* Si, interstitial Zr atom, charge 0, spin 1, about C3v symmetry, nucleus: Si with 4 Si at 2.35 to 2.36 Å, 5.96 Å from the atom with the most spin, mean of 6 alike: HSE (remark: the ground state is unsure; not fully relaxed; the isotropic part lacks core polarization) ²⁹Si isotropic hf coupling (Axx + Ayy + Azz)/3 -5.92 MHz, anisotropic HF interaction constant b for ²⁹Si (defined by A∥ = a + 2b) -0.36 MHz